First-principles data

According to DFT (r2SCAN), the (112̄0) facet of Co₄NiCu (space group P3m1) (3.7 Å thick layer) has a computed VBM–CBM gap of 0.00 eV.